{"compound": "intermetallic Nb₂Co₂GaBi", "space_group": "I-42d, #122", "system": "neutral Nb_{Ga} center, cell size N_atoms = 24", "method": "optB88-vdW", "remark": "doubtful: the moment doesn't fit the electron count, so bands are partly filled on this k-mesh", "total spin moment per cell [μ_B]": 1.333, "largest single-site spin moment (m_max) [μ_B]": 0.348}
{"compound": "diamond cubic silicon", "system": "Mo_{Si} center, substituted fraction x = 1/54", "method": "LDA", "remark": "doubtful: the moment doesn't fit the electron count, so bands are partly filled on this k-mesh", "total spin moment per cell [μ_B]": 1.251, "largest single-site spin moment (m_max) [μ_B]": 0.854}
{"compound": "YAgZrS4", "space_group": "Imma", "system": "Bi substituting for S (next to 1 Ag, 2 Y and 1 Zr), 1 in 16", "method": "r2SCAN", "remark": "doubtful", "total spin moment per cell [μ_B]": 0.333, "largest single-site spin moment (m_max) [μ_B]": 0.113}
{"compound": "BaGa₂B₂O₇", "space_group": "Cmcm, #63", "system": "neutral V_{B} center, cell size N_atoms = 24", "method": "PBEsol", "total spin moment per cell [μ_B]": 1, "largest single-site spin moment (m_max) [μ_B]": 0.844}
{"compound": "cesium lead bromide", "space_group": "R-3c, #167", "system": "Bi_{Pb} center, substituted fraction x = 1/6", "method": "LDA", "remark": "doubtful", "total spin moment per cell [μ_B]": 0.333, "largest single-site spin moment (m_max) [μ_B]": 0.066}
{"compound": "calcium metagermanate wollastonite", "system": "Mn_{Ge} center (site 2 of 3), substituted fraction x = 1/6", "method": "LDA", "total spin moment per cell [μ_B]": 3, "largest single-site spin moment (m_max) [μ_B]": 2.700}
{"compound": "Ga5PAs3Sb", "space_group": "R3m", "system": "Si substituting for As (site 1 of 3), 1 in 12", "method": "r2SCAN", "remark": "doubtful: the moment doesn't fit the electron count, so bands are partly filled on this k-mesh", "total spin moment per cell [μ_B]": 0.555, "largest single-site spin moment (m_max) [μ_B]": 0.051}
{"compound": "rhombohedral perovskite LAO", "system": "Ni_{Al} center, 12.5% Ni-doped", "method": "r2SCAN", "total spin moment per cell [μ_B]": 1, "largest single-site spin moment (m_max) [μ_B]": 0.990}